Relaxed structures from a DFT study of these cases:
- interstitial N in Rh2Si (Pnma)
- off-center N on Si's site in Rh2Si (Pnma)
- interstitial N next to a vacancy of Rh in Rh2Si (Pnma)
- off-center N on Rh's site in Rh2Si (Pnma)

They can include metastable forms and reference structures, such as a clean host or a free molecule. Learned potentials proposed many of the starting structures, and made any amorphous part.

A periodic cell (NRh128Si64), relaxed in r2SCAN:
193
Lattice="0 0 -14.7212 -10.9203 -7.8517 -7.3606 -10.9203 7.8517 7.3606" pbc="T T T"
Rh -11.057 -6.686 -20.412
Si -12.408 -4.891 -19.163
Si -6.98 -4.898 -19.168
Rh -9.994 -4.861 -18.84
Rh -11.794 -6.868 -17.834
Rh -13.514 -4.896 -16.956
Rh -8.029 -4.892 -16.93
Rh -10.78 -4.894 -16.13
Si -12.149 -6.865 -15.473
Si -17.626 -2.941 -15.508
Si -12.154 -2.94 -15.498
Si -6.665 -2.94 -15.498
Rh -14.527 -2.943 -15.236
Rh -9.038 -2.936 -15.222
Rh -12.801 -4.901 -14.197
Rh -7.306 -4.905 -14.199
Rh -18.269 -0.971 -14.212
Rh -12.796 -0.982 -14.207
Rh -7.308 -0.976 -14.203
Rh -1.845 -1.033 -14.219
Si -9.68 -4.904 -13.94
Si -15.172 -0.983 -13.941
Si -9.685 -0.977 -13.935
Si -4.23 -0.976 -13.93
Rh -11.06 -6.863 -13.294
Rh -16.535 -2.936 -13.284
Rh -11.062 -2.94 -13.289
Rh -5.588 -2.938 -13.279
Rh -16.535 0.976 -13.283
Rh -11.067 0.98 -13.295
Rh -5.59 0.985 -13.278
Rh -13.798 -2.937 -12.482
Rh -8.32 -2.935 -12.483
Rh -19.253 0.98 -12.452
Rh -13.804 0.972 -12.489
Rh -8.327 0.979 -12.488
Rh -2.871 0.981 -12.462
Si -12.434 2.902 -11.856
Si -12.422 -4.9 -11.832
Si -6.97 -4.904 -11.816
Si -17.888 -0.982 -11.823
Si -12.428 -0.98 -11.83
Si -6.962 -0.978 -11.819
Si -1.543 -0.995 -11.791
Si -6.97 2.943 -11.821
Rh -10.043 -4.894 -11.573
Rh -15.521 -0.982 -11.557
Rh -10.051 -0.977 -11.563
Rh -15.521 2.94 -11.564
Rh -10.052 2.93 -11.57
Rh -4.598 2.944 -11.554
Rh -4.591 -0.98 -11.548
Rh -11.751 -6.863 -10.549
Rh -17.247 -2.949 -10.52
Rh -11.782 -2.934 -10.539
Rh -6.324 -2.943 -10.52
Rh -17.245 0.988 -10.514
Rh -11.784 0.972 -10.531
Rh -6.329 0.985 -10.524
Si -14.874 -2.942 -10.26
Si -9.404 -2.935 -10.264
Si -14.875 0.975 -10.262
Si -9.406 0.98 -10.264
Si -3.956 0.987 -10.253
Si -20.33 0.98 -10.247
Rh -13.501 -4.905 -9.619
Rh -8.044 -4.903 -9.596
Rh -18.967 -0.982 -9.601
Rh -13.509 -0.983 -9.603
Rh -8.047 -0.976 -9.602
Rh -2.596 -0.983 -9.581
Rh -13.514 2.921 -9.609
Rh -8.056 2.954 -9.605
Rh -10.76 -4.868 -8.826
Rh -16.236 -0.986 -8.804
Rh -10.778 -0.979 -8.802
Rh -5.327 -0.973 -8.802
Rh -10.782 2.936 -8.816
Rh -5.327 2.948 -8.801
Rh -16.226 2.953 -8.804
Si -12.163 -6.803 -8.234
Si -12.135 4.84 -8.168
Si -17.587 -2.95 -8.141
Si -12.137 -2.937 -8.145
Si -6.677 -2.947 -8.135
Si -17.589 0.983 -8.137
Si -12.147 0.972 -8.146
Si -6.683 0.99 -8.14
Rh -14.511 -2.95 -7.88
Rh -9.049 -2.927 -7.879
Rh -19.963 0.983 -7.879
Rh -14.523 0.977 -7.878
Rh -9.055 0.984 -7.879
Rh -3.605 0.985 -7.874
Rh -14.501 4.914 -7.887
Rh -9.085 4.911 -7.864
Rh -12.756 -4.911 -6.857
Rh -7.34 -4.914 -6.835
Rh -18.236 -0.985 -6.847
Rh -12.786 -0.984 -6.842
Rh -7.318 -0.977 -6.843
Rh -1.878 -0.983 -6.842
Rh -12.791 2.927 -6.842
Rh -7.329 2.95 -6.841
Si -9.705 -4.84 -6.553
Si -15.157 -0.99 -6.581
Si -9.694 -0.972 -6.575
Si -4.252 -0.983 -6.584
Si -15.163 2.947 -6.586
Si -9.703 2.937 -6.576
Si -4.253 2.95 -6.58
Si -9.677 6.803 -6.487
Rh -5.615 -2.953 -5.917
Rh -16.514 -2.948 -5.92
Rh -11.059 -2.936 -5.905
Rh -16.514 0.973 -5.919
Rh -11.063 0.979 -5.919
Rh -5.605 0.986 -5.918
Rh -11.08 4.868 -5.895
Rh -13.785 -2.954 -5.116
Rh -8.327 -2.921 -5.112
Rh -19.244 0.983 -5.14
Rh -13.793 0.976 -5.119
Rh -8.331 0.983 -5.119
Rh -2.874 0.982 -5.12
Rh -13.797 4.903 -5.125
Rh -8.339 4.905 -5.102
Si -17.885 -0.987 -4.468
Si -12.434 -0.98 -4.457
Si -6.966 -0.975 -4.46
Si -1.51 -0.98 -4.474
Si -12.436 2.935 -4.457
Si -6.966 2.942 -4.461
Rh -15.512 -0.985 -4.197
Rh -10.057 -0.972 -4.19
Rh -4.595 -0.988 -4.208
Rh -15.516 2.943 -4.201
Rh -10.058 2.934 -4.182
Rh -4.594 2.949 -4.201
Rh -10.09 6.863 -4.172
Rh -17.243 -2.944 -3.167
Rh -11.788 -2.93 -3.151
Rh -6.319 -2.94 -3.158
Rh -17.25 0.98 -3.173
Rh -11.79 0.977 -3.158
Rh -6.32 0.982 -3.164
Rh -11.797 4.894 -3.148
Si -14.871 -2.943 -2.9
Si -9.407 -2.902 -2.865
Si -20.297 0.995 -2.931
Si -14.878 0.978 -2.902
Si -9.413 0.98 -2.891
Si -3.952 0.982 -2.898
Si -14.87 4.904 -2.905
Si -9.419 4.9 -2.89
Rh -18.97 -0.981 -2.26
Rh -2.588 -0.98 -2.269
Rh -13.514 -0.979 -2.233
Rh -8.036 -0.972 -2.233
Rh -13.52 2.935 -2.238
Rh -8.043 2.937 -2.239
Rh -16.251 -0.985 -1.443
Rh -10.774 -0.98 -1.426
Rh -5.305 -0.976 -1.438
Rh -16.252 2.938 -1.442
Rh -10.779 2.94 -1.432
Rh -5.306 2.936 -1.438
Rh -10.78 6.863 -1.428
Si -17.61 0.976 -0.791
Si -12.156 0.977 -0.786
Si -6.669 0.983 -0.78
Si -12.16 4.904 -0.782
Rh -19.995 1.033 -0.503
Rh -14.533 0.976 -0.518
Rh -9.045 0.982 -0.515
Rh -3.571 0.971 -0.509
Rh -14.535 4.905 -0.522
Rh -9.04 4.901 -0.524
N 0 0 0
Rh -12.803 2.936 0.5
Rh -7.313 2.943 0.515
Si -15.175 2.94 0.777
Si -9.687 2.94 0.776
Si -4.215 2.941 0.786
Si -9.691 6.865 0.752
Rh -11.06 4.894 1.408
Rh -13.812 4.892 2.208
Rh -8.326 4.896 2.235
Rh -10.046 6.868 3.112
Rh -11.846 4.861 4.119
Si -14.861 4.898 4.447
Si -9.433 4.891 4.442
Rh -10.784 6.686 5.691

A periodic cell (NRh128Si64), relaxed in r2SCAN:
193
Lattice="0 0 -14.7212 -10.9203 -7.8517 -7.3606 -10.9203 7.8517 7.3606" pbc="T T T"
Rh -11.081 -6.84 -20.609
Si -6.991 -4.92 -19.19
Si -12.442 -4.896 -19.139
Rh -10.058 -4.903 -18.908
Rh -11.798 -6.874 -17.876
Rh -8.066 -4.922 -16.951
Rh -13.51 -4.897 -16.947
Rh -10.791 -4.912 -16.152
Si -12.144 -6.867 -15.497
Si -17.514 -2.951 -15.484
Si -12.148 -2.95 -15.493
Si -6.698 -2.939 -15.502
Rh -14.525 -2.944 -15.229
Rh -9.072 -2.947 -15.233
Rh -1.832 -0.992 -14.266
Rh -12.802 -4.914 -14.187
Rh -7.324 -4.905 -14.213
Rh -18.219 -0.982 -14.199
Rh -12.783 -0.984 -14.201
Rh -7.346 -0.983 -14.194
Si -9.696 -4.909 -13.935
Si -15.155 -0.975 -13.936
Si -9.716 -0.981 -13.941
Si -4.214 -0.994 -13.941
Rh -11.064 -6.883 -13.274
Rh -11.066 -2.952 -13.275
Rh -16.509 -2.934 -13.26
Rh -5.595 -2.938 -13.303
Rh -16.522 0.981 -13.286
Rh -11.064 0.987 -13.281
Rh -5.618 0.958 -13.253
Rh -8.332 -2.952 -12.483
Rh -13.791 -2.944 -12.47
Rh -19.266 0.976 -12.488
Rh -13.794 0.984 -12.478
Rh -8.331 0.984 -12.481
Rh -2.874 0.962 -12.486
Si -1.507 -0.982 -11.865
Si -12.43 -4.93 -11.819
Si -6.959 -4.9 -11.83
Si -17.891 -0.977 -11.817
Si -12.428 -0.982 -11.821
Si -6.971 -0.99 -11.82
Si -12.426 2.944 -11.827
Si -6.955 2.934 -11.819
Rh -10.051 -4.915 -11.56
Rh -15.516 -0.975 -11.554
Rh -10.052 -0.982 -11.561
Rh -4.594 -0.99 -11.565
Rh -15.538 2.931 -11.564
Rh -10.048 2.94 -11.559
Rh -4.578 2.947 -11.557
Rh -11.743 -6.9 -10.57
Rh -17.255 -2.933 -10.519
Rh -11.786 -2.95 -10.527
Rh -6.315 -2.95 -10.533
Rh -17.262 0.981 -10.527
Rh -11.779 0.977 -10.531
Rh -6.313 0.969 -10.525
Si -14.878 -2.937 -10.261
Si -9.41 -2.942 -10.27
Si -20.344 0.975 -10.264
Si -14.885 0.981 -10.257
Si -9.406 0.975 -10.262
Si -3.936 0.976 -10.271
Rh -13.502 -4.933 -9.607
Rh -8.048 -4.897 -9.6
Rh -18.977 -0.979 -9.595
Rh -13.51 -0.979 -9.604
Rh -8.042 -0.99 -9.601
Rh -2.593 -0.991 -9.621
Rh -13.508 2.933 -9.617
Rh -8.03 2.918 -9.605
Rh -10.783 -4.876 -8.791
Rh -16.251 -0.967 -8.807
Rh -10.777 -0.978 -8.802
Rh -5.318 -0.991 -8.816
Rh -10.752 2.921 -8.798
Rh -5.306 2.935 -8.818
Rh -16.246 2.954 -8.812
Si -6.678 -2.954 -8.151
Si -12.167 -2.92 -8.152
Si -12.153 0.975 -8.155
Si -12.147 4.799 -8.16
Si -17.597 -2.933 -8.134
Si -17.61 0.983 -8.141
Si -6.658 0.967 -8.14
Si -12.185 -6.554 -7.949
Rh -14.554 -2.923 -7.886
Rh -9.048 -2.939 -7.881
Rh -19.988 0.979 -7.879
Rh -14.531 0.984 -7.879
Rh -9.031 0.971 -7.878
Rh -3.602 0.974 -7.886
Rh -8.927 4.824 -7.852
Rh -14.496 4.92 -7.925
Rh -7.33 -4.922 -6.857
Rh -12.794 -0.974 -6.85
Rh -1.883 -0.985 -6.889
Rh -12.893 -4.786 -6.752
Rh -18.247 -0.977 -6.839
Rh -7.306 -0.99 -6.841
Rh -12.795 2.921 -6.842
Rh -7.263 2.919 -6.825
Si -9.691 -4.903 -6.573
Si -15.165 -0.972 -6.573
Si -9.693 -0.981 -6.586
Si -4.254 -0.996 -6.596
Si -9.659 2.925 -6.57
Si -4.249 2.936 -6.583
Si -15.162 2.968 -6.603
Si -9.653 6.858 -6.543
Rh -11.041 4.893 -5.955
Rh -5.614 -2.985 -5.934
Rh -16.526 -2.93 -5.904
Rh -11.064 -2.921 -5.918
Rh -16.523 0.993 -5.921
Rh -11.06 0.973 -5.929
Rh -5.587 0.976 -5.915
Rh -13.779 4.93 -5.153
Rh -8.349 -2.964 -5.145
Rh -13.803 -2.874 -5.072
Rh -2.9 0.941 -5.101
Rh -19.245 0.994 -5.136
Rh -13.793 0.976 -5.115
Rh -8.339 0.995 -5.138
Rh -8.324 4.905 -5.119
Si -17.904 -0.981 -4.46
Si -12.404 -0.967 -4.464
Si -12.431 2.946 -4.469
Si -7.098 -0.99 -4.438
Si -6.983 2.951 -4.442
Rh -4.74 -0.997 -4.266
Rh -15.542 -0.957 -4.191
Rh -10.028 -0.977 -4.191
Rh -15.501 2.953 -4.212
Rh -10.057 2.952 -4.203
Rh -4.61 2.955 -4.202
Rh -10.063 6.863 -4.196
Rh -17.241 -2.952 -3.162
Rh -6.387 -2.955 -3.168
Rh -17.252 0.995 -3.17
Rh -11.78 0.985 -3.164
Rh -6.379 0.979 -3.163
Rh -11.794 4.906 -3.177
Rh -11.771 -2.936 -3.149
Si -14.878 -2.932 -2.887
Si -9.402 -2.948 -2.898
Si -20.272 0.984 -2.905
Si -14.874 0.992 -2.899
Si -9.412 0.995 -2.897
Si -4.033 1.019 -2.907
Si -14.855 4.901 -2.918
Si -9.425 4.912 -2.892
Rh -2.736 -0.958 -2.518
Rh -18.913 -0.989 -2.228
Rh -13.506 -0.978 -2.244
Rh -8.072 -0.982 -2.207
Rh -13.505 2.942 -2.243
Rh -8.065 2.959 -2.233
Rh -16.221 -0.969 -1.451
N -1.268 -0.161 -1.497
Rh -5.332 2.953 -1.475
Rh -10.786 -0.972 -1.433
Rh -5.35 -0.982 -1.444
Rh -16.238 2.935 -1.449
Rh -10.782 2.951 -1.433
Rh -10.781 6.86 -1.444
Si -17.617 0.976 -0.79
Si -12.141 0.987 -0.78
Si -6.679 0.976 -0.767
Si -12.15 4.9 -0.796
Rh -19.999 0.955 -0.518
Rh -14.509 0.982 -0.517
Rh -9.057 0.99 -0.511
Rh -3.667 1.009 -0.489
Rh -14.526 4.901 -0.529
Rh -9.05 4.905 -0.507
Rh -7.298 2.942 0.511
Rh -12.793 2.95 0.522
Si -15.161 2.939 0.775
Si -9.682 2.945 0.79
Si -4.342 2.953 0.766
Si -9.7 6.867 0.774
Rh -11.069 4.916 1.435
Rh -8.319 4.882 2.239
Rh -13.818 4.917 2.253
Si -12.328 6.838 2.772
Rh -9.98 6.855 3.16
Rh -11.788 4.904 4.183
Si -14.95 4.867 4.444
Si -9.394 4.885 4.484
Rh -10.561 6.648 5.94

A periodic cell (NRh128Si64), relaxed in r2SCAN:
193
Lattice="0 0 -14.7212 -10.9203 -7.8517 -7.3606 -10.9203 7.8517 7.3606" pbc="T T T"
Rh -11.061 -6.866 -20.652
Si -12.434 -4.894 -19.19
Si -6.963 -4.899 -19.179
Rh -10.057 -4.899 -18.925
Rh -11.783 -6.858 -17.91
Rh -13.514 -4.904 -16.969
Rh -8.048 -4.892 -16.975
Rh -10.783 -4.886 -16.161
Si -12.149 -6.834 -15.552
Si -17.581 -2.951 -15.486
Si -12.157 -2.933 -15.511
Si -6.673 -2.942 -15.506
Rh -14.535 -2.94 -15.244
Rh -9.046 -2.931 -15.243
Rh -12.818 -4.873 -14.209
Rh -7.308 -4.901 -14.21
Rh -18.224 -0.981 -14.18
Rh -12.803 -0.981 -14.209
Rh -7.314 -0.981 -14.204
Rh -1.885 -0.981 -14.176
Si -9.665 -4.866 -13.937
Si -15.172 -0.981 -13.942
Si -9.693 -0.981 -13.938
Si -4.256 -0.981 -13.943
Rh -11.104 -6.723 -13.302
Rh -16.515 -2.951 -13.267
Rh -11.064 -2.935 -13.287
Rh -5.601 -2.944 -13.274
Rh -16.515 0.988 -13.267
Rh -11.064 0.972 -13.287
Rh -5.601 0.981 -13.274
Rh -13.79 -2.944 -12.477
Rh -8.33 -2.94 -12.484
Rh -19.244 0.99 -12.481
Rh -13.79 0.981 -12.477
Rh -8.33 0.977 -12.484
Rh -2.876 0.991 -12.481
Si -12.416 -4.916 -11.823
Si -6.977 -4.905 -11.822
Si -17.886 -0.981 -11.802
Si -12.431 -0.981 -11.824
Si -6.964 -0.981 -11.822
Si -1.508 -0.981 -11.818
Si -6.977 2.942 -11.822
Si -12.416 2.953 -11.823
Rh -15.511 -0.981 -11.557
Rh -10.057 -0.981 -11.557
Rh -4.59 -0.981 -11.563
Rh -15.51 2.949 -11.559
Rh -4.602 2.95 -11.556
Rh -10.036 -4.894 -11.542
Rh -10.036 2.931 -11.542
Rh -11.775 -6.879 -10.511
Rh -17.242 -2.95 -10.524
Rh -11.789 -2.946 -10.524
Rh -6.325 -2.941 -10.526
Rh -17.242 0.987 -10.524
Rh -11.789 0.983 -10.524
Rh -6.325 0.979 -10.526
Si -14.864 -2.947 -10.263
Si -9.417 -2.935 -10.253
Si -20.326 0.989 -10.279
Si -14.864 0.984 -10.263
Si -9.417 0.972 -10.253
Si -3.952 0.985 -10.263
Rh -13.504 -4.91 -9.602
Rh -8.047 -4.886 -9.59
Rh -18.965 -0.981 -9.603
Rh -13.507 -0.981 -9.599
Rh -8.048 -0.981 -9.601
Rh -2.59 -0.981 -9.609
Rh -13.504 2.947 -9.602
Rh -8.047 2.923 -9.59
Rh -10.779 -4.907 -8.782
Rh -16.237 -0.981 -8.813
Rh -10.78 -0.981 -8.797
Rh -5.312 -0.981 -8.805
Rh -16.236 2.948 -8.81
Rh -10.779 2.944 -8.782
Rh -5.316 2.932 -8.808
Si -12.151 -6.867 -8.133
Si -17.586 -2.951 -8.143
Si -12.15 -2.943 -8.145
Si -6.677 -2.936 -8.141
Si -17.586 0.988 -8.143
Si -12.15 0.98 -8.145
Si -6.677 0.973 -8.141
Si -12.151 4.904 -8.133
Rh -14.524 -2.944 -7.88
Rh -9.051 -2.939 -7.871
Rh -19.973 1.014 -7.898
Rh -14.524 0.981 -7.88
Rh -9.051 0.976 -7.871
Rh -3.593 0.97 -7.879
Rh -14.522 4.904 -7.871
Rh -9.032 4.896 -7.855
Rh -1.813 -0.981 -6.893
Rh -12.794 -4.902 -6.841
Rh -7.309 -4.895 -6.838
Rh -18.195 -0.981 -6.835
Rh -12.795 -0.981 -6.848
Rh -7.321 -0.981 -6.845
Rh -12.794 2.939 -6.841
Rh -7.309 2.932 -6.838
Si -9.688 -4.897 -6.573
Si -15.17 -0.981 -6.581
Si -9.697 -0.981 -6.577
Si -4.239 -0.981 -6.573
Si -15.168 2.942 -6.58
Si -9.688 2.934 -6.573
Si -4.259 2.941 -6.588
Si -9.673 6.87 -6.572
Rh -16.522 -2.955 -5.912
Rh -11.068 -2.939 -5.925
Rh -5.595 -2.933 -5.917
Rh -16.522 0.992 -5.912
Rh -11.068 0.976 -5.925
Rh -5.595 0.97 -5.917
Rh -11.061 4.903 -5.931
Rh -13.802 -2.934 -5.118
Rh -8.33 -2.94 -5.12
Rh -19.262 0.987 -5.123
Rh -13.802 0.971 -5.118
Rh -8.33 0.977 -5.12
Rh -2.874 0.966 -5.119
Rh -13.796 4.897 -5.121
Rh -8.323 4.899 -5.12
Si -12.427 -0.981 -4.469
Si -6.959 -0.981 -4.465
Si -12.434 2.932 -4.469
Si -6.963 2.936 -4.458
Si -17.945 -0.981 -4.427
Si -1.553 -0.981 -4.383
Rh -15.551 -0.981 -4.2
Rh -10.055 -0.981 -4.2
Rh -4.581 -0.981 -4.183
Rh -15.522 2.939 -4.196
Rh -10.057 2.936 -4.204
Rh -4.59 2.939 -4.198
Rh -10.047 6.87 -4.223
Rh -17.27 -2.95 -3.156
Rh -11.788 -2.941 -3.169
Rh -6.317 -2.937 -3.166
Rh -17.27 0.987 -3.156
Rh -11.788 0.978 -3.169
Rh -6.317 0.974 -3.166
Rh -11.783 4.895 -3.189
Si -14.89 -2.937 -2.903
Si -9.415 -2.939 -2.901
Si -20.3 1.014 -2.864
Si -14.89 0.975 -2.903
Si -9.415 0.976 -2.901
Si -3.947 0.983 -2.893
Si -14.872 4.904 -2.902
Si -9.405 4.899 -2.919
Rh -13.517 -0.981 -2.253
Rh -8.048 2.929 -2.254
Rh -18.942 -0.981 -2.164
Rh -8.046 -0.981 -2.248
Rh -2.59 -0.981 -2.196
Rh -13.514 2.941 -2.247
Rh -10.769 6.87 -1.539
Rh -16.241 -0.981 -1.448
Rh -10.781 -0.981 -1.441
Rh -5.318 -0.981 -1.442
Rh -10.783 2.923 -1.44
Rh -5.315 2.941 -1.449
Rh -16.237 2.957 -1.447
Si -17.581 0.988 -0.765
Si -12.157 0.97 -0.789
Si -6.673 0.979 -0.785
Si -12.149 4.871 -0.831
Rh -19.952 0.993 -0.494
Rh -14.535 0.977 -0.523
Rh -9.046 0.968 -0.522
Rh -3.602 0.985 -0.51
Rh -14.513 4.918 -0.518
Rh -9.053 4.875 -0.538
Rh -12.818 2.91 0.512
Rh -7.308 2.938 0.511
Si -9.579 6.87 0.544
Si -15.179 2.947 0.773
Si -9.665 2.903 0.784
Si -4.247 2.947 0.781
Rh -11.104 4.76 1.419
N -10.981 6.87 1.603
Rh -13.794 4.923 2.242
Rh -8.341 4.902 2.237
Rh -9.968 6.87 3.358
Rh -11.775 4.917 4.211
Si -14.867 4.906 4.467
Si -9.38 4.874 4.496
Rh -10.787 6.87 5.996

A periodic cell (NRh128Si64), relaxed in r2SCAN:
193
Lattice="0 0 -14.7212 -10.9203 -7.8517 -7.3606 -10.9203 7.8517 7.3606" pbc="T T T"
Rh -11.065 -6.865 -20.645
Si -12.445 -4.903 -19.172
Si -6.953 -4.901 -19.182
Rh -10.066 -4.91 -18.917
Rh -11.801 -6.868 -17.882
Rh -8.046 -4.904 -16.97
Rh -13.498 -4.899 -16.935
Rh -10.775 -4.909 -16.159
Si -12.144 -6.864 -15.5
Si -17.577 -2.938 -15.512
Si -12.146 -2.947 -15.503
Si -6.684 -2.939 -15.505
Rh -14.521 -2.943 -15.235
Rh -9.056 -2.945 -15.239
Rh -12.79 -4.906 -14.199
Rh -7.323 -4.901 -14.207
Rh -18.212 -0.965 -14.176
Rh -12.796 -0.988 -14.209
Rh -7.327 -0.984 -14.205
Rh -1.881 -0.977 -14.196
Si -9.696 -4.906 -13.938
Si -15.173 -0.98 -13.95
Si -9.7 -0.988 -13.942
Si -4.246 -0.993 -13.946
Rh -11.058 -6.87 -13.293
Rh -16.515 -2.949 -13.273
Rh -11.064 -2.948 -13.285
Rh -5.604 -2.946 -13.279
Rh -16.51 0.999 -13.271
Rh -11.067 0.962 -13.289
Rh -5.606 0.983 -13.288
Rh -13.785 -2.948 -12.483
Rh -8.333 -2.945 -12.478
Rh -19.249 0.985 -12.465
Rh -13.791 0.977 -12.492
Rh -8.334 0.977 -12.456
Rh -2.86 0.974 -12.494
Si -6.806 2.844 -11.924
Si -12.427 -4.912 -11.816
Si -6.968 -4.903 -11.822
Si -17.878 -0.98 -11.805
Si -12.433 -0.983 -11.823
Si -6.962 -0.985 -11.824
Si -1.515 -0.985 -11.821
Si -12.493 2.946 -11.826
Rh -10.056 -4.907 -11.556
Rh -15.505 -0.983 -11.563
Rh -10.061 -0.994 -11.561
Rh -4.581 -0.987 -11.566
Rh -10.117 2.903 -11.578
Rh -4.515 2.94 -11.55
Rh -15.492 2.951 -11.557
Rh -11.788 -6.866 -10.512
Rh -17.228 -2.946 -10.516
Rh -11.792 -2.946 -10.52
Rh -6.316 -2.947 -10.528
Rh -17.234 0.989 -10.529
Rh -11.797 0.985 -10.522
Rh -6.275 0.951 -10.518
Si -14.856 -2.942 -10.265
Si -9.417 -2.949 -10.254
Si -20.344 0.986 -10.253
Si -14.863 0.977 -10.265
Si -3.909 0.97 -10.26
Si -9.439 0.921 -10.235
Rh -13.509 -4.909 -9.593
Rh -8.047 -4.899 -9.596
Rh -18.968 -0.977 -9.612
Rh -13.502 -0.976 -9.596
Rh -8.04 -0.994 -9.603
Rh -2.589 -0.986 -9.594
Rh -8.021 2.823 -9.575
Rh -13.515 2.932 -9.582
Rh -10.775 -4.903 -8.791
Rh -16.23 -0.977 -8.822
Rh -10.772 -0.977 -8.795
Rh -5.313 -0.995 -8.796
Rh -16.238 2.95 -8.808
Rh -10.781 2.96 -8.765
Rh -5.306 2.953 -8.806
Si -17.591 1.003 -8.156
Si -12.175 -6.837 -8.135
Si -17.609 -2.948 -8.148
Si -12.138 -2.941 -8.141
Si -6.677 -2.946 -8.142
Si -12.156 0.977 -8.141
Si -6.653 0.961 -8.123
Si -12.158 4.903 -8.123
Rh -14.513 -2.936 -7.887
Rh -9.051 -2.941 -7.871
Rh -19.967 0.985 -7.881
Rh -14.531 0.978 -7.877
Rh -9.043 0.977 -7.861
Rh -3.601 0.984 -7.871
Rh -14.524 4.905 -7.882
Rh -9.008 4.923 -7.78
Rh -18.196 -0.961 -6.881
Rh -1.872 -0.977 -6.852
Rh -12.789 -4.893 -6.835
Rh -7.316 -4.898 -6.836
Rh -12.789 -0.983 -6.847
Rh -7.317 -0.988 -6.835
Rh -12.806 2.933 -6.83
Rh -7.299 2.939 -6.834
Si -9.693 -4.896 -6.567
Si -15.171 -0.982 -6.582
Si -9.691 -0.987 -6.571
Si -4.24 -0.985 -6.581
Si -15.174 2.943 -6.583
Si -9.681 2.937 -6.566
Si -4.245 2.945 -6.579
Si -9.67 6.888 -6.539
Rh -16.515 -2.973 -5.946
Rh -11.062 -2.938 -5.916
Rh -5.599 -2.944 -5.914
Rh -16.526 0.993 -5.918
Rh -11.062 0.972 -5.928
Rh -5.594 0.974 -5.907
Rh -11.076 4.904 -5.911
Rh -13.79 -2.924 -5.116
Rh -8.332 -2.948 -5.109
Rh -19.249 0.987 -5.128
Rh -13.808 0.957 -5.119
Rh -8.328 0.982 -5.112
Rh -2.866 0.982 -5.12
Rh -13.795 4.905 -5.129
Rh -8.319 4.909 -5.088
Si -12.422 -0.985 -4.466
Si -6.963 -0.983 -4.457
Si -1.497 -0.967 -4.471
Si -12.439 2.937 -4.462
Si -6.957 2.943 -4.458
Si -17.942 -0.96 -4.444
Rh -15.565 -1.001 -4.206
Rh -10.053 -0.982 -4.193
Rh -4.588 -0.981 -4.195
Rh -15.508 2.941 -4.2
Rh -10.066 2.941 -4.202
Rh -4.586 2.946 -4.194
Rh -10.068 6.876 -4.188
Rh -17.311 -2.99 -3.225
Rh -11.785 -2.946 -3.161
Rh -6.312 -2.943 -3.164
Rh -17.244 0.994 -3.161
Rh -11.793 0.976 -3.172
Rh -6.321 0.98 -3.162
Rh -11.798 4.905 -3.164
Si -14.915 -2.94 -2.886
Si -9.416 -2.947 -2.897
Si -20.333 1 -2.881
Si -14.874 0.967 -2.912
Si -9.418 0.98 -2.9
Si -3.949 0.986 -2.902
Si -14.863 4.905 -2.908
Si -9.426 4.908 -2.912
Rh -13.52 -0.99 -2.253
Rh -8.051 2.943 -2.255
Rh -8.048 -0.987 -2.245
Rh -2.602 -0.957 -2.227
Rh -18.944 -0.921 -2.185
Rh -13.514 2.937 -2.244
Rh -16.241 -0.992 -1.455
Rh -10.787 2.939 -1.464
Rh -10.786 -0.986 -1.442
Rh -5.323 -0.979 -1.441
Rh -16.238 2.944 -1.445
Rh -5.324 2.948 -1.438
Rh -10.781 6.878 -1.437
Si -17.587 0.992 -0.771
Si -12.15 0.971 -0.791
Si -6.689 0.978 -0.788
Si -12.145 4.908 -0.786
Rh -19.96 1.003 -0.486
Rh -14.524 0.974 -0.526
Rh -9.063 0.97 -0.527
Rh -3.614 0.983 -0.512
Rh -14.517 4.901 -0.524
Rh -9.066 4.9 -0.546
Rh -12.784 2.936 0.501
Rh -7.362 2.927 0.499
Si -9.75 2.924 0.741
Si -15.159 2.945 0.773
Si -4.234 2.947 0.77
Si -9.676 6.872 0.773
Rh -11.077 4.914 1.419
Rh -8.333 4.992 2.076
Rh -13.799 4.92 2.209
Rh -10.033 6.894 3.165
N -8.665 4.116 3.798
Rh -11.869 4.909 4.19
Si -14.852 4.914 4.454
Si -9.655 5.15 4.759
Rh -10.789 6.903 5.993
